First-principles data

Compound & Symmetry & Theory & Result \\
\hline
In8As6Te3 & P31m & r2SCAN+rVV10 & volume 30.3 Å³ per atom \\
F$_{5}$H$_{2}$K$_{3}$Mn$_{2}$ & Immm, orthorhombic & r2SCAN+rVV10, without spin-orbit coupling, averaged at 300 K, over all directions & mean hole mass 1.76 mₑ \\